Computed values

- diamond cubic Si [Fd-3m, No. 227], substitutional bismuth complexed with interstitial carbon (Bi_Si–C_i), net spin moment: 0 μB for charge +1, 1 μB for charge 0, metastable defect configuration for charge 0: HISS mass-weighted displacement ΔQ between charge states +1 and 0 1.62 amu^½ Å, largest shift in atomic position between the relaxed +1 and 0 charge states 0.25 Å